First-principles data

## In0.875Ga0.125As0.4375P0.5625/In0.25Al0.75As on InP(001)
HSE06 + spin-orbit coupling results
conduction band offset of the second layer with respect to the first layer: 0.714 eV
valence band offset of the first layer with respect to the second layer: 0.101 eV
theoretical bandgap of the first layer: 0.939 eV
theoretical bandgap of the second layer: 1.75 eV

## orthorhombic YB2C4 (Ibam, No. 72)
DFT (PBEsol) results
theoretical Eg: 0.00 eV

## t-ZrO2(001) contacted by body-centered cubic tungsten(110), fit 3
r²SCAN+rVV10 with HSE06 band edges results
remark: this method failed a lab check: a barrier's change between two metals on one substrate
Schottky barrier Φn: 1.36 eV
Schottky barrier Φp: 4.33 eV

## monoclinic Ta5N8F (C2/m, No. 12), partner: Cu(001)
DFT (r2SCAN) results
r²SCAN adhesion energy per unit area on copper (001): 0.17 J/m2
r2SCAN wetting ratio with Cu(001): 0.05
interfacial energy with Cu(001) (r2SCAN): 1.97 J/m2

## tetragonal Sc2Sr3O6 (I4/mmm, No. 139), (1 0 0) facet
DFT (r2SCAN) results
surface formation energy: 0.91 J/m2

## B1 lithium fluoride (100)/cubic thorium dioxide (111) stack
r²SCAN+rVV10 results
W_sep: 0.529 J/m2
shortest distance across the interface: 2.04 angstrom
interface dipole Δ: -0.618 eV

## hexagonal Ga2Ir3Pr (P6/mmm, No. 191)
DFT (r2SCAN) results
formation energy per atom: -0.72 eV atom⁻¹

## HfSSe/W0.5Mo0.5Te2 bilayer
r²SCAN+rVV10 with HSE06 band edges results
remark: unreliable, as it has next to no gap
conduction band offset of the top layer with respect to the bottom layer: -1.06 eV

## Fm-3m RbF(100) on I-42m Cu2CdGeSe4(001)
r²SCAN+rVV10 with HSE06 band edges results
valence band offset of the film with respect to the substrate: -4.00 eV
conduction band offset of the film with respect to the substrate: 2.91 eV

## hexagonal GaNb2N (P6_3/mmc, No. 194)
DFT (r2SCAN) results
shear modulus of elasticity: 112 GPa
Young's modulus: 285 GPa

## tetragonal Hf7SiO16 (P-4m2, No. 115)
DFT (r2SCAN) results
total magnetic moment per atom: 0.00 Bohr magnetons per atom

## cubic titanium nitride (100)/cubic barium zirconate (100) stack
r²SCAN+rVV10 results
remark: this method failed a lab check: work of separation
W_sep: 2.56 J/m2

## Fm-3m LiI(100) on Pnma SrCaGe(001), fit 2
r²SCAN+rVV10 with HSE06 band edges results
valence band offset of the film with respect to the substrate: -3.60 eV
conduction band offset of the film with respect to the substrate: 0.512 eV

## monoclinic LSO(20-1) on tetragonal copper gallium sulfide (110)
r²SCAN+rVV10 with HSE06 band edges results
valence band offset of the film with respect to the substrate: -2.81 eV
conduction band offset of the film with respect to the substrate: 1.52 eV

## cubic calcium sulfide (100) on orthorhombic lanthanum scandate (001)
r²SCAN+rVV10 with HSE06 band edges results
valence band offset of the film with respect to the substrate: 1.23 eV
conduction band offset of the film with respect to the substrate: -1.21 eV

## V(110) on MgO(110) (rock salt structure)
r²SCAN+rVV10 results
vertical distance across the interface: 2.24 angstrom

## tetragonal TiAlN2(001) [rock salt (100)]/rhombohedral indium fluoride (01-12) stack
r²SCAN+rVV10 results
remark: this method failed a lab check: work of separation
W_sep: 2.35 J/m2

## cubic lead fluoride (111) on rhombohedral MgB9N(10-11)
r²SCAN+rVV10 with HSE06 band edges results
valence band offset of the film with respect to the substrate: -2.64 eV
conduction band offset of the film with respect to the substrate: 0.430 eV

## orthorhombic Pd4P (Cmmm, No. 65), (0 1 0) facet
DFT (r2SCAN) results
surface formation energy: 1.36 J/m2

## P63/mmc MoSe2(0001) on P-6c2 BaTiSi3O9(0001)
r²SCAN+rVV10 with HSE06 band edges results
valence band offset of the film with respect to the substrate: 2.54 eV
conduction band offset of the film with respect to the substrate: -1.13 eV

## Ga0.8125Al0.1875N/Ga0.4375Al0.5625N heterojunction (substrate: AlN(0001))
HSE06 + spin-orbit coupling results
conduction band offset of the second layer with respect to the first layer: 0.467 eV
theoretical bandgap of the first layer: 3.69 eV
theoretical bandgap of the second layer: 4.54 eV

## R-3m NaYS2(10-11) on I4/mmm Bi2O2Se(101)
r²SCAN+rVV10 results
W_sep: 0.553 J/m2
shortest distance across the interface: 2.26 angstrom
interface dipole Δ: -0.178 eV

## silica(001) [P4_12_12] on tetragonal zinc diphosphide (001)
r²SCAN+rVV10 with HSE06 band edges results
valence band offset of the film with respect to the substrate: -3.20 eV
conduction band offset of the film with respect to the substrate: 2.23 eV

## face-centered cubic platinum(111)/fcc nickel(111) stack
r²SCAN+rVV10 results
W_sep: 4.41 J/m2
shortest distance across the interface: 2.39 angstrom
work function of the film minus that of the substrate: 0.812 eV